DFT results

Calculations on rhombohedral Ba2SrMnReO8 in R3m with GGA-PBEsol (remark: doubtful: two programs disagree under PBEsol) yield an energy of mixing from Ba2SrMn2O8 and Ba2SrRe2O8 in the R-3m structure of -6.827 meV/atom.